Simulation summary

Crystal, Symmetry, Method, Remark, "E_rel (reference: Pm ordering, 30% unlike pairs) [meV per atom]"
HfTi3Si4, "Pmc21, No. 26", r2SCAN+rVV10, doubtful: it includes the strain energy of another functional's geometry, 6.829